| crystal | space group | case | theory | remark | result |
|---|---|---|---|---|---|
| rock-salt TaC | - | vacancy-mediated Zr diffusion on the Ta sublattice, path: the lowest for long-range travel | DFT (PBEsol) | a rival form or path lies close; not checked against measurements | migration volume (positive if pressure raises the barrier) 7.3 Å³; slope of the migration barrier with tensile biaxial strain in the (001) plane (minimum over orientations) -484 meV/%; slope of the migration barrier with tensile biaxial strain in the (001) plane (maximum over orientations) -150 meV/%; slope of the migration barrier with tensile strain under uniaxial stress along [100] (minimum over orientations) -208 meV/%; slope of the migration barrier with tensile strain under uniaxial stress along [100] (maximum over orientations) 79 meV/% |
| reaction Ir(CH2CHCH2)(CO)3(g) + 19/2 O3(g) → Ir(s) + 6 CO2(g) + 2 H2(g) + 19/2 O2(g) + 1/2 H2O(g) | - | - | ωB97M(2) with measured sublimation enthalpies | the same calculation in ωB97M-V missed its lab check | reaction enthalpy at 298 K -38.36 eV |
| Ga2O3 with an amorphous structure | - | O atom (bonded to 3 Ga; 3.12 Å from the defect) at an O vacancy (charge +2; the missing O was bonded to 3 Ga; nearest metals Ga at 2.1 Å, Ga at 2.2 Å, Ga at 3.0 Å, Ga at 3.1 Å and Ga at 3.3 Å) | HSE06 on r2SCAN geometries | such values missed their lab check; a learned potential made the glass; the sign means little, as η is near 1 | quadrupole coupling C_Q of ¹⁷O 4.90 MHz |
| B1-phase GaN with Li occupying 8.33% and P occupying 8.33% of cation sites | - | stress-free, one quasi-random Ga40Li4P4N48 cell | DFT-LDA | not checked against measurements | lattice constant a 4.201 Å |
| reaction TaHCp2(NH)* → TaHCp2* + NH* on N-terminated ε-TaN(10-11) | - | - | RPBE//rev-vdW-DF2 | this method puts whole depositions too far uphill; an adsorbate's ring lies on the surface, and has nearly left its metal | reaction energy (each species adsorbed separately) -0.52 eV |
| GaN (space group P63mc) doped with 2.7×10²¹ cm⁻³ Ti (6.25% of the Ga sublattice) | - | periodic array of neutral dopants, at the undoped r2SCAN lattice, site symmetry m, no spin-orbit coupling | LAK on r2SCAN geometries | not checked against measurements; another form is close in energy, and other methods may prefer it; the band is ill-defined, so it's taken as rigid; dopant states pin the Fermi level, so the carrier count is an estimate | Fermi level above the conduction band edge 0.459 eV |
| non-polar orthorhombic (Pbcn) HfO2 with La on 12.5% of the cation sites and compensating vacancies on 3.12% of the O sites, with the dopants clustered on neighbouring sites | - | stress-free, Hf28La4O62 cell | r2SCAN+rVV10 | - | volume per cation site 36.98 Å³ |
| CuAl2 | I4/mcm | Bi on Cu's site | r2SCAN meta-GGA | - | Bader charge of Bi -1.35 e; magnetic moment of Bi 0 μB; relaxation volume 28.7 Å³; shortest Bi-Cu distance 2.54 Å; shortest Bi-Al distance 2.86 Å |
| Ni(CH3CH(CH2)NC(CH3)NCH(CH3)CH3) adsorbed on Ni/Si-terminated NiSi(010) (axes b < a < c) | - | - | rev-vdW-DF2 | - | longest C-N bond length within the adsorbate 1.51 Å; Ni-N bond length within the adsorbate 2.09 Å |
| antipolar orthorhombic Pbca Hf0.5Zr0.5O2 with 1.56% uncompensated O vacancies on the O sites | - | clamped to the polar phase's (001) plane at +2% biaxial strain, in its own lowest orientation, one quasi-random Hf16Zr16O63 cell | r2SCAN meta-GGA | not checked against measurements | energy relative to the polar Pca21 film -16.8 meV per formula unit |
| reaction Ru(CH3)Cp(CO)2* → Ru(CH2)Cp(CO)2* + H* on Ru(0001) precovered with 10.1 H per nm² | - | 1.59 nm² cell | harmonic transition-state theory on RPBE//rev-vdW-DF2 | the search may have missed a lower arrangement of the layer; may be too fast, as any rise to the separated fragments isn't counted | log10 of the forward rate constant in s⁻¹ (200 °C) 7.9; log10 of the forward rate constant in s⁻¹ (300 °C) 8.8; log10 of the forward rate constant in s⁻¹ (400 °C) 9.4; log10 of the reaction probability per collision from the gas (300 °C, if the layer doesn't block it) -10.7 |
| the reaction CHCHCHCHC* → CCHCHCHC* + H* on Pt(111) | - | - | harmonic transition-state theory on optB88-vdW//rev-vdW-DF2 | the same calculation in rev-vdW-DF2 missed its lab check on barriers | log10 of the forward rate constant in s⁻¹ (200 °C) 8.1; log10 of the forward rate constant in s⁻¹ (300 °C) 9.1; log10 of the forward rate constant in s⁻¹ (400 °C) 9.9; log10 of the backward rate constant in s⁻¹ (300 °C, per site at unit coverages) 5.1 |
| OH-terminated amorphous InGaZnO4 (6.9 OH nm⁻²) | - | reaction O-H* + ZrCl4 → O-ZrCl3* + HCl (first ligand exchange), 1.16 nm² cell | r2SCAN+rVV10 | includes a rearrangement of the surface; one patch of a glass that a learned potential made; other bonds change too | zero-point correction to the adsorption energy before reaction 0.03 eV |
| clean (001)-oriented monoclinic HfO2 surface | - | Si atom (in H5Si2; bonded to 3 H and Si) of reacted Si2H6 (split into H5Si2 (on Hf and O) and H (on Hf)), coverage 0.95 per nm² | PBEsol ΔSCF on r2SCAN+rVV10 geometries | not checked against measurements; the surface is metastable, as it has a lower form; other products may be lower | core-level Si 2p3/2 binding-energy shift (relative to Si bonded to 3 H and Si in gaseous Si2H6) -0.58 eV |
| surface reaction Si2H6* + Br* ⟶ SiH3SiH2* + HBr* over Si-terminated TaSi2(10-12) with 7.9 nm⁻² of preadsorbed Br | - | 1.53 nm² cell | harmonic transition-state theory on RPBE//rev-vdW-DF2 | the surface itself rearranges; an adsorbed state may be short-lived; the layer has a lower arrangement that the search missed; the barrier may be too high, as the path starts above the reactants' lowest state; the layer rearranges into a higher form than its reference, and a lower one may exist; may include a further rebuilding of the surface | log10 of the backward rate constant in s⁻¹ (300 °C, per site at unit coverages) -2.2 |
| β-Si3N4(0001) with surface densities of 6.0 nm⁻² for NH2 and 6.0 nm⁻² for NH | - | band of the C-C stretch of CH2 bonded to C and Si (mixed with the rock of CH3 bonded to C; the higher in wavenumber of 2 such; one mode per cell) at the reacting site after the step N-H* + Si(nPr)(OMe)3 → N-Si(nPr)(OMe)2* + MeOH, 1.5 nm² cell | DFT (PBEsol) | such values missed their lab check in r2SCAN+rVV10; the product may have lower forms | harmonic wavenumber 1064 cm-1 |